- β-Si3N4(0001) with 6.0 Si-H and 6.0 NH per nm², etch step (*N)2(*NH)SiH + HCl(g) → (*N)2(*NH)SiCl + H2(g) (HCl replacing H), 1.50 nm² cell: HSE06-D3(BJ)//r2SCAN+rVV10 (remark: r2SCAN+rVV10 missed its lab check on barriers) intrinsic activation barrier (referenced to the adsorbed reactants) 1.51 eV, TS energy relative to isolated reactants 1.15 eV, E$_{a}$,rev (from adsorbed products) 2.18 eV
- α-cristobalite SiO$_{2}$(101) with 4.9 single Si-OH groups per nm², reaction O-Ni(iPr-amd)* + H2O + H2O → O-Ni(OH)* + HiPr-amd + H2O (co-reactant's ligand exchange; following O-H* + Ni(iPr-amd)2 → O-Ni(iPr-amd)* + HiPr-amd; the grafted Ni is bonded to one O and one OH of the surface; iPr-amd = N,N'-diisopropylacetamidinato), 1.63 nm² cell: RPBE//r2SCAN+rVV10 (remark: r2SCAN+rVV10 missed its lab check on barriers; a higher saddle may lie on the way; a spin crossing wasn't calculated; the reference surface isn't in its lowest form; the reference surface relaxed to a lower form) transition-state energy relative to the adsorbed state 0.53 eV, E$_{TS}$ relative to separated reactants -0.40 eV, E$_{a}$,rev (from adsorbed products) 0.38 eV, effective energy barrier including the desorption step (largest climb from any state to any later state) 0.71 eV